Calculated properties

With HISS, we obtain for an N vacancy with added O near the interface of Si3N4 on the polar faces of GaN (3.9 Å deep in GaN, interface 1, Ga-face (0001) GaN/Si3N4) (remark: one site in one model; not checked against measurements) a passivation energy ΔE_pass w.r.t. molecular O2 at EF − E_VBM = Eg/2 in GaN (< 0 if exothermic) of -5.56 eV and a passivation reaction energy (negative if exothermic) from H2O, releasing H2 (Fermi level at mid-gap of GaN) of -2.80 eV.

Calculations on the etch step (*Ge)SiF3 → *GeF + SiF2(g) (SiF2 leaving) on hydrogen-terminated germanium (111) with one Ge-H bond per top-layer atom (in-plane cell area of 1.25 nm²) with HSE06-D3(BJ)//r2SCAN+rVV10 with a ωB97M-V cluster correction (remark: r2SCAN+rVV10 missed its lab check on barriers; the saddle may be that of another motion) yield an Ea of 2.57 eV, a reverse barrier height measured from the adsorbed product state of 0.13 eV and a ΔE_overall (maximum of later-state minus earlier-state energy, incl. desorption) of 2.83 eV.